Computed values

formula; space group; system; experiment; theory; theoretical band-gap energy [eV]
As2Se3; R-3m; +1.2% equibiaxial strain in (0001); unstrained As2Se3 (phase not stated): optical gap 1.78 eV (single crystal, 298 K, photon energy where absorption coefficient is 100 cm-1); r2SCAN+D3(BJ); 0.46
GaAlB2Sb4; Pmm2; +1% equibiaxial strain in (001); -; DFT-LDA; 0.00